{"compound": "RuCo4Si5", "space_group": "P4/m, #83", "method": "GGA-PBEsol", "density of states within about 0.2 eV of the Fermi energy [states/eV per atom]": 0.640}
{"compound": "TiNi3Si2", "space_group": "P-6m2", "method": "r²SCAN", "density of states within about 0.2 eV of the Fermi energy [states/eV per atom]": 0.558, "spin polarization near the Fermi level [%]": 14.18, "maximum local spin moment [μ_B]": 0.399}
{"compound": "Co2Pd3RuSi3", "space_group": "Amm2, #38", "method": "r²SCAN", "density of states within about 0.2 eV of the Fermi energy [states/eV per atom]": 0.423, "spin polarization near the Fermi level [%]": -22.43, "Hill shear modulus [GPa]": 69.89, "Hill Young's modulus EH [GPa]": 186.3, "maximum local spin moment [μ_B]": 1.507, "Poisson's ratio (Voigt–Reuss–Hill average)": 0.333}
{"compound": "NiRu2W3", "space_group": "P4/mmm, #123", "method": "MS-B86bl", "density of states within about 0.2 eV of the Fermi energy [states/eV per atom]": 0.884}
{"compound": "CoNi5", "space_group": "P4/mmm", "method": "GGA-PBEsol", "density of states within about 0.2 eV of the Fermi energy [states/eV per atom]": 1.372, "spin polarization near the Fermi level [%]": -75.61, "Hill shear modulus [GPa]": 115.7, "Hill Young's modulus EH [GPa]": 298.0, "C11 [GPa]": 428.1, "C12 [GPa]": 94.46}
{"compound": "In2PdLu6", "space_group": "P-62m, #189", "system": "fixed Y6PdIn2 cell", "method": "r²SCAN", "density of states within about 0.2 eV of the Fermi energy [states/eV per atom]": 1.064}
{"compound": "V3C2", "space_group": "Cmcm, #63", "method": "rev-vdW-DF2", "density of states within about 0.2 eV of the Fermi energy [states/eV per atom]": 0.486}
{"compound": "ZnOsSr2O6", "space_group": "C2/m, #12", "method": "GGA-PBEsol", "density of states within about 0.2 eV of the Fermi energy [states/eV per atom]": 0.420, "spin polarization near the Fermi level [%]": 92.22, "maximum local spin moment [μ_B]": 1.278}
{"compound": "rock-salt InAs", "space_group": "Fm-3m", "system": "at 1 GPa", "method": "BLYP", "density of states within about 0.2 eV of the Fermi energy [states/eV per atom]": 0.692, "avg. Fermi velocity vF [10⁵ m/s]": 7.351}
{"compound": "ScSi2", "space_group": "Cmcm", "method": "GAM", "remark": "doubtful: it relaxed to a cell whose proportions differ from the given one's by over 8%", "density of states within about 0.2 eV of the Fermi energy [states/eV per atom]": 0.336}
{"compound": "VC", "space_group": "P-6m2, #187", "method": "HSE", "density of states within about 0.2 eV of the Fermi energy [states/eV per atom]": 0.178, "spin polarization near the Fermi level [%]": 16.12, "maximum local spin moment [μ_B]": 0.907}
{"compound": "TlY3", "space_group": "Pm-3m, #221", "system": "biaxial ε∥ = -1.5%, (111) plane", "method": "TPSS", "density of states within about 0.2 eV of the Fermi energy [states/eV per atom]": 1.442, "avg. Fermi velocity vF [10⁵ m/s]": 2.320, "strain energy per atom [meV per atom]": 4.333, "half-trace of the in-plane stress tensor (compression negative) [GPa]": -1.667}